diamond cubic Si (Fd-3m), Al on Si's site next to interstitial Fe, charge 0, spin 3/2, about Cs symmetry, nucleus: Si with 4 Si at 2.36 to 2.42 Å and 1 Fe at 2.72 Å, 2.72 Å from the atom with the most spin, mean of 2 alike / PBEsol on HSE06 geometries / site spin magnetisation (Voronoi-cell integration) 0.016 electrons
monoclinic HfO2 (P21/c), interstitial W, charge +1, spin 1/2, about C1 symmetry, nucleus: Hf with 7 O at 2.07 to 2.31 Å and 1 W at 2.59 Å, 2.59 Å from the atom with the most spin / r2SCAN on HSE06 geometries / site spin magnetisation (Voronoi-cell integration) 0.011 electrons